crystal, symmetry, system, functional, remark, result, expt.
CdAt2, I-42d, -, HISS, -, bulk modulus K 6 GPa, -
ZrMo2, Fd-3m, fixed ZrCo2 cell, PBEsol, -, DOS near E_F (about ±0.2 eV) 0.650 states/eV per atom, -
hexaiodobenzene (C6I6), -, -1.5% equibiaxial strain in (001), r2SCAN+D3(BJ)-ATM, -, CBM effective mass 0.63 mₑ, -
wolframite-type NiMoO4, P2/c, spins up-up-down, r²SCAN, -, magnetization M 0.1 μ_B/atom, -
β-NiMn, -, -0.5% equibiaxial strain in (001), r²SCAN, -, calculated band gap 0.0 eV, "unstrained NiMn (L1_0, P4/mmm): band gap = 0 eV (a metal, no gap)"
Lu4ScAl5, P4/mmm, -, PET-OMat-S (machine-learned potential), -, second-order elastic constant C44 76.41 GPa; ν (Hill average) 0.303, -
Ca2LiZn3Al4, P-4m2, -, mBEEF, -, formation energy from the elements -0.2 eV atom⁻¹, -
Fe4MnRuPt4Ni2, P4mm, -, PET-OMat-S (machine-learned potential), -, bulk modulus K 167 GPa, -
GaGeTe3, P21/m, -, PBEsol, -, mean atomic volume 28 Å^3/atom, -
AlBSb2, R3m, -, r²SCAN, -, DOS near E_F (about ±0.2 eV) 0.025 states/eV per atom; G_H 44.40 GPa; Hill-averaged Young's modulus 109.7 GPa; second-order elastic constant C11 126.8 GPa; second-order elastic constant C12 33.37 GPa; second-order elastic constant C13 34.45 GPa, -
Ta4Fe2NiPtSn4, I-4, -, HSE06, -, density ρ 12.04 g/cm³; ⟨d_NN⟩ 2.551 Å; a 6.004 Å; c 11.96 Å; mean distance d_avg of the 10 nearest atoms from the Ta site 2.839 Å, -
SnGe3Se3Te, Amm2, +2% equibiaxial strain in (100), LDA, -, optical reflectance for 589 nm light 71.16 %; index of refraction n for 589 nm light 4.108; extinction coefficient k at 589 nm 5.557; index of refraction n for 193 nm light 1.174; extinction coefficient k at 193 nm 2.039, -
LiY2RuO6, C2/m, -, r²SCAN, doubtful: it includes the strain energy of another functional's geometry, formation energy from the elements -2.7 eV atom⁻¹, -
V3W3Sb2, R32, -, r²SCAN, -, formation energy from the elements 0.0 eV atom⁻¹, -
Ti3MoRu3Co, P4mm, -, r²SCAN, doubtful, formation energy from the elements -0.5 eV atom⁻¹, -
Ir3Ge, Pm-3m, -, HISS, -, calculated band gap 0.0 eV, -